InSbSeS2 (space group No. 11)
functional: r2SCAN+rVV10
volume per atom: 26.2 Å3/atom

β-GaS (0001), terminated by S over Ga
functional: r2SCAN+rVV10
displacement of surface sulfur atoms away from the middle of the slab: 0.00 Å